| crystal | system | theory | remark | result |
|---|---|---|---|---|
| thermal atomic layer deposition of Ru on Ru(0001) from RuO4 and NH3, with RuO4 dosed first | doses: 10 Pa for 2 s then 100 Pa for 10 s, with 5 s purges | a mean-field microkinetic model on RPBE//rev-vdW-DF2 (worse than guessing on published processes) | this model missed its lab check; no growth of Ru, with solid RuO2 favoured; that may be false, as this functional puts deposition too far uphill | net Ru atom uptake per ALD cycle at 200 °C 0.00 atoms/nm² |
| thermal ALD of RuSi on Ru/Si-terminated CsCl-type RuSi(110) from Ru(chd)(CO)3, then SiH2Cl2 | doses: 10 Pa for 2 s then 100 Pa for 10 s, with 5 s purges, chd: 1,3-cyclohexadiene | a mean-field microkinetic model on RPBE//rev-vdW-DF2 (worse than guessing on published processes) | this model missed its lab check; growth from the precursor alone may be false; the model has no sink for the precursor's carbon, so any that stays limits growth; some by-products' volatility is assumed; no growth of RuSi; that may be false, as this functional puts deposition too far uphill | net Ru atom uptake per ALD cycle at 400 °C 0.00 atoms/nm²; net Si atom uptake per ALD cycle at 400 °C 0.00 atoms/nm² |